| crystal | space group | case | theory | on-site spring constant k_min of copper in the most compliant direction [eV/Å²] | on-site force constant of Cu along the intermediate principal axis [eV/Å²] | on-site spring constant k_max of copper in the direction of greatest stiffness [eV/Å²] |
|---|---|---|---|---|---|---|
| rutile SnO2 | P42/mnm | interstitial Cu, charge +2, 1 unpaired electron | DFT-PBEsol | 4.4 | 10.4 | 33.1 |